{"formula": "boron nitride", "sg": "#216", "case": "+1.2% [111] uniaxial strain", "xc": "PBEsol on HSE06 bands with spin–orbit coupling", "isotropically averaged electron mobility μe at 300 K [cm²/Vs]": 1121, "electron mobility along the stress direction at 300 K [cm²/Vs]": 1043, "average electron mobility perpendicular to the stress at 300 K [cm²/Vs]": 1160, "direction-averaged hole drift mobility at 300 K [cm²/Vs]": 351.7, "300 K mobility of holes in the loading direction [cm²/Vs]": 221.5, "mean transverse hole mobility μh (⊥ loading axis, T = 300 K) [cm²/Vs]": 416.7, "expt.": "BN (cubic, F-43m): hole mobility 500 cm²/(V s) (5e+18 carriers per cm³, Hall mobility, p-type); unstrained BN (cubic, F-43m): electron mobility 200 cm²/(V s) (300 K)"}